Calculated properties

With r2SCAN meta-GGA, we obtain for ordered Ba<sub>0.25</sub>Sr<sub>0.75</sub>S [Cmmm] a theoretical maximum bandgap in the neighbourhood of the Fermi energy of 2.770 eV and a theoretical gap between the highest occupied and lowest unoccupied levels of 2.770 eV.